Simulation summary

Formula  Space group  Case  Functional  Remark  Result  measured
Sc₃URe₈  P3m1  -  MACE-MPA-0 (machine-learned potential)  doubtful: the cell and its end members may not have kept one structure  ΔH_mix relative to URe₂ (P63/mmc) and ScRe₂ (P63/mmc) 44.00 meV per atom  -
NbRhP  Pnma  -  PET-MAD-S 1.6 (machine-learned potential)  -  atomic volume 14.3 Å3/atom  -
Ca₅S₄Se  C2/m  (1 1 0) face, 7.6 Å thin film  MS1  -  IP 4.66 eV  -
YInGaN₃  -  film with its surfaces parallel to the (100) planes, approximately 11 Å thick, indexed in the ordered unit cell, with P on the outermost N sites  AM05  -  IP 5.44 eV  -
TaMoN  P4/nmm  As dopant on a N site (As(N)), 25% As doping  MVS  -  N(E) within ~0.4 eV of E_F 0.381 states/eV per atom  -
Cd₂ZnSeTe₂  Cm  P dopant on a Se site (P(Se)), 1 out of 6  DFT-HSE06  -  calculated largest E_g near the Fermi energy 1.587 eV; calculated HOMO-LUMO gap 0.000 eV  -
NbRhSb  F4̄3m  (1 1 0) face, 8.7 Å thin film  DFT-PBEsol  doubtful: the gap is so narrow that the bands may be crossed or inverted  calculated direct band gap 0.208 eV  -
BaSe₂O₅  C2/c  two-dimensional structure, 1L nanosheet  PBEsol+D3  -  electron affinity (EA) 2.81 eV  -
Y₄N₃  I4/mmm  (1 0 0) face, 7.3 Å thin film  DFT-HSE06  -  N(E) within ~0.2 eV of E_F 0.360 states/eV per atom  -
MgCd2ZnSe4  P-42m  -  DSH  -  calculated largest E_g near the Fermi energy 2.669 eV; calculated HOMO-LUMO gap 2.669 eV  -
L12 Fe₃Ga  Pm3̄m  Bi dopant on a Ga site (Bi(Ga)), 1 out of 8  HSE03  -  N(E) within ~0.4 eV of E_F 0.466 states/eV per atom; spin polarisation near the Fermi level -37.49 %; total magnetization of the cell 65.53 μ_B; max. atomic spin moment m_s 2.947 μ_B  -
Sc₃RuRh₂Ga₃  P6̄2m  (101̄0) face, 18.9 Å thin film  PET-OMat-S (machine-learned potential)  -  surface energy 1.49 J/m^2  -
Sr₂MgS₃  P3̄m1  -  DFT-PBEsol  without LO-TO splitting  maximum zone-center phonon frequency (no LO-TO splitting) 311 1/cm  -
Ca4Sn2N  I41/amd  -  DFT-PBEsol  -  N(E) within ~0.4 eV of E_F 0.472 states/eV per atom  -
CaAuSb  P63mc  (10-10) surface, 16.1 Å film  DFT-PBEsol  -  N(E) within ~0.2 eV of E_F 0.165 states/eV per atom  -
chalcopyrite AgAlSe₂  -  -  DFT-HSE06  -  calculated largest E_g near the Fermi energy 2.316 eV; calculated HOMO-LUMO gap 2.316 eV  band gap = 2.55 eV (chalcopyrite)
Lu₂S₂Te  Immm  P dopant on a S site (P(S)), 1 out of 10  MGGAC  -  total magnetization of the cell 0.996 μ_B; max. atomic spin moment m_s 0.282 μ_B  -
Sr₄ZnIn₃  P4/mmm  -  DFT-r2SCAN  -  atomic volume 32.5 Å3/atom  -
NiAgCu2  I4/mmm  neutral H interstitial, 32-atom cell  MGGAC  -  N(E) within ~0.4 eV of E_F 0.493 states/eV per atom  -
HfZr₃Sb₂As₂  P3m1  Bi dopant on an As site (Bi(As)) (next to 6 Zr), 1 out of 8  OFR2  -  N(E) within ~0.4 eV of E_F 0.363 states/eV per atom  -
SrPd₂Si₂  I4/mmm  -  r²SCAN-L  doubtful: it includes the strain energy of another functional's geometry  E_f -0.68 eV atom⁻¹  -
Bi₂O₂Te  I4/mmm  -  DFT-HSE06  -  N(E) within ~0.4 eV of E_F 0.024 states/eV per atom  -
Sn₂SiSe₂S₂  Cm  -  DFT-PBEsol  -  E_f -0.45 eV atom⁻¹  -
In₄Ga₃As₇  Cm  Hg dopant on an In site (Hg(In)) (site 3 of 4), 1 out of 12  r²SCAN+rVV10  -  calculated HOMO-LUMO gap 0.000 eV  -